sulfur substituting for aluminum at the Σ5 (310)[001] symmetric tilt grain boundary in θ-CuAl2, on the most open Al site of the GB, 1 solute/0.91 nm²; r2SCAN (remark: not checked against measurements); energy of the segregated solute minus that of the solute on a substitutional site in bulk CuAl2: -1.02 eV